First-principles data

The initial uptake of MoOF4 with no inhibitor on bare Mo(110) versus amorphous SiO2 with 4.1 OH per nm² (precursor at 10 Pa) was studied in transition-state theory on optB88-vdW//r²SCAN+rVV10 (no better than guessing on published processes) (remark: r2SCAN+rVV10 missed its lab check on sticking probabilities; first steps on ideal surfaces, not a film's selectivity; one patch of a glass that a learned potential made; the slab has a lower form; this approach missed its lab check on selectivity; uptake on Mo(110) may be too high), where its log10 of the uptake rate ratio of Mo(110) to SiO2 at 250 °C equals 0.1, its log10 of the uptake rate ratio of Mo(110) to SiO2 at 400 °C equals 0.8 and its log10 of the uptake rate ratio of Mo(110) to SiO2 at 550 °C equals 1.5.